We ran rSCAN on a 2D sheet of WMoSeS2Te (uniaxial strain ε_xx = +0.8%, x ∥ shortest lattice vector) (remark: doubtful) and found that its VBM depth below vacuum is 6.15 eV.

We ran HSE06@PBE on a 2D sheet of molybdenum diselenide and found that its VBM depth below vacuum is 5.39 eV.

When a 2D sheet of Ge2PtS3Se3 (+2% equibiaxial in-plane strain) is calculated with r2SCAN (remark: doubtful), the VBM depth below vacuum is 6.01 eV.

We ran HSE06 on a 2D sheet of nickel dioxide (-1.5% equibiaxial in-plane strain) (remark: doubtful: the step to a band edge, which was taken from another method's bands, may not hold here) and found that its VBM depth below vacuum is 9.78 eV.